HSE06 hybrid DFT predicts that the Be_{Al}-Ti_{Al} associate in 2H-AlN (lowest-energy structure taken separately for each charge) (remark: not checked against measurements) has a minimum principal component of the elastic dipole tensor, charge state +1, Fermi level at the valence band maximum (positive for expansion) of -2.2 eV, a middle eigenvalue of the elastic dipole tensor, charge state +1, EF at the valence band maximum (positive for lattice expansion) of -2.0 eV and a maximum eigenvalue of the elastic dipole tensor Pij for q = +1 and EF = E_VBM (positive = expansive) of 6.7 eV.

r2SCAN meta-GGA predicts that an In atom (bonded to 5 O at 2.09 to 2.38 Å) in amorphous In-Zn oxide (In:Zn = 1:1) (defect-free, quenched sample 7) (remark: such values missed their lab check, which had only other elements; a learned potential made the glass) has a C_Q(¹¹⁵In) of -194 MHz and a quadrupole asymmetry parameter η of 0.70.

collision theory for hard spheres 5 Å across gives GaHF2 + AlH3 → GaH2F + AlH2F (gas-phase ligand exchange) (remark: not checked against measurements; no saddle was found, and the real rate may be far lower; the pair may be trapped as a complex) a log10 rate constant (upper bound, cm3 molecule-1 s-1, 100 °C, high-P limit) of -9.3, a log10 rate constant (upper bound, cm3 molecule-1 s-1, 200 °C, high-P limit) of -9.3, a log10 rate constant (upper bound, cm3 molecule-1 s-1, 300 °C, high-P limit) of -9.2 and a log10 rate constant (upper bound, cm3 molecule-1 s-1, 400 °C, high-P limit) of -9.2.

DD-RSH-CAM gives Sr on Li's site in ferroelectric LiNbO3 in R3c (remark: this method missed its lab check) a trap level Et − Ev (1+/0) of 5.28 eV and a trap depth Ec − Et (1+/0) of 0.91 eV.

DD-RSH-CAM gives a Ca_{Ti} center in cubic O3SrTi in Pm-3m a shortest Ca–O bond length, q = 0 of 2.14 Å, a displacement of Ca from the lattice site in charge state 0 of 0.16 Å, a shortest Ca–O bond length, q = -2 of 2.16 Å and a displacement of Ca from the lattice site in charge state -2 of 0.00 Å.

r2SCAN meta-GGA gives an Au_{Hf} center in ordered Hf0.5Zr0.5O2 in Pc (total magnetic moment 1 μB for q = 0 and 0 μB for q = -1) (remark: such values missed their lab check) a lattice relaxation energy in charge state 0, starting from the relaxed structure of charge state -1 of 0.91 eV, a Huang–Rhys factor S for relaxation in charge state 0 from the geometry of charge state -1 of 27, an effective phonon energy ħΩ in charge state 0, along the 0/-1 configuration coordinate of 27 meV, a lattice relaxation energy in charge state -1, starting from the relaxed structure of charge state 0 of 1.07 eV, a Huang–Rhys factor S for relaxation in charge state -1 from the geometry of charge state 0 of 36 and an effective phonon energy ħΩ in charge state -1, along the 0/-1 configuration coordinate of 24 meV.

DFT (PBEsol) gives the band of the C-H stretch of CH2 bonded to two C (the lower in wavenumber of 2 such; one mode per cell) at the reacting site after the step Ru(chd)(CO)3 → Ru(chd)(CO)2* + CO (chd = 1,3-cyclohexadiene) on α-cristobalite SiO2(101) with 4.9 single silanols per nm² (1.6 nm² cell) (remark: the product may have lower forms) a ⟨d⟩ of the stretching bonds of 1.108 Å.

r2SCAN + one-dimensional multiphonon theory with HSE06 coupling gives an As_{O} center in monoclinic O2Zr in P21/c (O site with 3 Zr ligands, mean bond length 2.09 Å, net spin moment 0 μB when the charge is +3 and 1 μB when it is +2, metastable geometry at charge +3) (remark: it has rearranged away from the named sites; one charge is never the lowest (negative U); the host also self-traps holes; the repulsion is overstated; such values missed their lab check badly, and real capture can be far faster) a direct nonradiative multiphonon hole capture cross section at T = 300 K, initial charge state +2 of 3.4e-21 cm².

optB88-vdW//rev-vdW-DF2 gives SiH3SiH2SiH2 adsorbed at 1.8 C6H6 nm⁻² precoverage on the Si-terminated tetragonal MoSi2(112) surface (1.65 nm² of surface per periodic cell) (remark: the same calculation in rev-vdW-DF2 missed its lab check on clean surfaces; an adsorbed state may be short-lived; the clean surface's cell may differ in width) a coverage-induced change in adsorption energy from the clean surface (positive if weaker) of 0.13 eV.

HSE06 ΔSCF on r2SCAN geometries predicts that an O atom (of a hydroxyl; neighbours In at 2.24 Å (which has 6 O), In at 2.28 Å (5 O), In at 2.33 Å (6 O); H at 1.004 Å; 1.0 Å from the defect) at interstitial H (charge +1; as a hydroxyl; nearest metals In at 2.6 Å, In at 2.6 Å, In at 2.6 Å, In at 2.8 Å and In at 3.2 Å) in amorphous In-Ga oxide (In:Ga = 3:1) (remark: a learned potential made the glass; includes a lasting rearrangement of the glass; without the cell's charged background, about 0.2 eV higher per unit of positive charge) has an O 1s binding energy relative to the average for oxygen in the defect-free film of 0.94 eV.

PBEsol on r2SCAN geometries gives a Ti_{Al} center in AlRh in Pm-3m (chemical-potential range limited by precipitation of the pure elements or by vacancies forming spontaneously, without other compounds as competing phases) (remark: not checked against measurements) a defect formation energy of dissolved Ti, Rh-rich chemical potentials, bulk Ti reference of -1.70 eV and a defect formation energy of dissolved Ti, Al-rich chemical potentials, bulk Ti reference of 0.24 eV.

r2SCAN meta-GGA gives an O atom (bonded to 1 Ga and 3 Zn; 3.44 Å from the defect) at interstitial H (charge -1; as a hydroxyl; nearest metals Zn at 2.4 Å, Zn at 2.4 Å, Ga at 2.5 Å, Zn at 2.9 Å and Zn at 3.1 Å) in amorphous ternary oxide containing gallium and zinc in a mole ratio of 1 to 2 (remark: not checked against measurements; a learned potential made the glass; metals trap two of the electrons, and in HSE06 such forms are almost never as stable as charge +1; includes a lasting rearrangement of the glass; without the cell's charged background, about 0.2 eV higher per unit of positive charge; with the core hole its sign may differ) an O 1s binding energy shift without final-state effects, relative to the O average in the defect-free film of -0.06 eV and an initial-state O 1s core-level binding energy shift relative to the same atom in the defect-free structure of -0.03 eV.

HISS predicts that a Ga dangling bond with two Sb and one O back-bond near the Al2O3/Ga-terminated GaSb(001) interface (0.2 Å into the GaSb from interface 1, the upper cation-terminated (001) face of GaSb against Al2O3, total charge +1, reaction: Ga-H + H on an anion → bare Ga + H2) (remark: one path at one site in one model; not checked against measurements) has a reverse activation energy of 0.33 eV.

ωB97M-V//ωB97X-D3(BJ) predicts that the gas-phase dissociation MoCl5(thf)⁻ → MoCl5⁻ + THF (thf: tetrahydrofuran) (remark: not checked against measurements; far from the other functionals) has an energy of dissociation at 0 K of 0.57 eV.

r2SCAN+rVV10//rev-vdW-DF2 predicts that the reaction Ni(tmeda)Cl* + Al(CH3)3Cl* → Ni(tmeda)(CH3)Cl* + Al(CH3)2Cl* on Al-terminated NiAl(100) (tmeda: tetramethylethylenediamine) (remark: the same calculation in rev-vdW-DF2 missed its lab check; a bond is so stretched that an adsorbate may be little more than its pieces; close to its periodic image, so may depend on the cell's size; the barrier may be far too high, as the path may not begin at the reactant's lowest pose; only an estimate, as no saddle converged) has an activation energy Ea (reference: reactants adsorbed separately) of 1.03 eV.

a mean-field microkinetic model on rev-vdW-DF2 (worse than guessing on published processes) predicts that thermal ALD of Cu on Cu(111) from [Cu(iPr-amd)]2, then O2, then NH3 (doses: 10 Pa for 2 s then 100 Pa for 10 s then 100 Pa for 10 s, with 5 s purges, iPr-amd: N,N'-diisopropylacetamidinate) (remark: this model missed its lab check; the precursor already loosens a ligand as it lands; the model has no sink for the precursor's carbon, so any that stays limits growth; saturation is unsure, as dense layers rebuild the surface; unlimited, CVD-like growth from an endless supply of gas) has a net Cu deposition per ALD cycle at 200 °C of 240 atoms/nm² and a net Cu deposition per ALD cycle at 300 °C of 4300 atoms/nm².

HSE06 hybrid DFT predicts that a Pd_{i} center in CN4Si2 in Aea2 (remark: a lower state may be missing; less sure for a partly filled d or f shell; the host's gap may be too narrow; this method missed its lab check) has a trap level Et − Ev (2+/1+) of 0.88 eV, a trap depth Ec − Et (2+/1+) of 4.90 eV, a trap level Et − Ev (1+/0) of 2.38 eV and a trap depth Ec − Et (1+/0) of 3.40 eV.

r2SCAN meta-GGA predicts that a Pb_{Zn} center in sphalerite SeZn (total magnetic moment 1 μB for q = +1 and 0 μB for q = 0) has a generalised configuration coordinate offset ΔQ between the +1 and 0 charge states of 2.19 amu^½ Å and a largest shift in atomic position between the relaxed +1 and 0 charge states of 0.10 Å.

r2SCAN-D4//ωB97X-D3(BJ) (ωB97X-V for some structures) gives WH(O)F3 + AlH3 → WH2(O)F2 + AlH2F (gas-phase ligand exchange) (remark: not checked against measurements; the saddle lies below the separated products) a ΔH‡(298 K) relative to separated reactants on the singlet surface of -84.9 kJ/mol.

PBEsol on HSE06 geometries predicts that the Li_{Ga}-O_{N} associate in wurtzite GaN (+1 charge state, S = 1, near-C1 symmetry) has a summed spin population Σρ(Ga) of 0.01 electrons, a summed spin population Σρ(Li) of 0.04 electrons, a summed spin population Σρ(N) of 1.95 electrons and a summed spin population Σρ(O) of 0.01 electrons.

r2SCAN ΔSCF gives the Ge_{Si}-V_{N} associate in β-N4Si3 (charge +3, on the N site with 3 Si at 1.73 Å, atom: N with 1 Ge at 1.75 Å and 2 Si at 1.76 Å, 1.8 Å from the defect) (remark: such values missed their lab check) a ΔEB(N 1s) relative to the same site in the perfect lattice of 2.14 eV, a ΔEB(N 1s) relative to the perfect-crystal N site average of 2.25 eV, an initial-state component of the nitrogen 1s XPS chemical shift, referenced to the same crystallographic site in the defect-free host of 2.49 eV and a final-state relaxation contribution to the N 1s BE shift from the perfect-lattice value at the same site of -0.35 eV.

HSE06 on r2SCAN+rVV10 geometries predicts that h-BN-like GaN with 8.33% Cr substitution on the cation sublattice, layers constrained to be planar (σ = 0, single SQS configuration, Ga44Cr4N48) (remark: this method missed its lab check) has a calculated band gap (counting any defect levels) of 2.47 eV.

ωB97M-V//ωB97X-D3(BJ) predicts that the product complex of the gas-phase reaction Mo(N(CH3)2)4 + Si(NH2)4 → Mo(N(CH3)2)3(NH2) + Si(NH2)3(N(CH3)2) (singlet; second reactant: a molecular model of an amino group; surface modeled: silicon nitride) (remark: not checked against measurements; spin-contaminated) has a H(298 K) − ΣH(free reactants, 298 K) of -10.5 kJ/mol.

DD-PBE0 on HSE06 geometries predicts that the La_{Al}-Si_{Al} associate in α-Al2O3 in R-3c (charge 0, spin 1/2, about C1 symmetry, nucleus: O with 1 Si at 1.72 Å and 3 Al at 1.92 to 2.09 Å, 1.72 Å from the atom with the most spin) (remark: this charge is never the stable one) has a ¹⁷O Fermi contact term of -64.2 MHz, an anisotropic ¹⁷O hyperfine coupling constant b (A∥ = a + 2b) of -6.77 MHz and a Voronoi spin population of the atom of 0.041 electrons.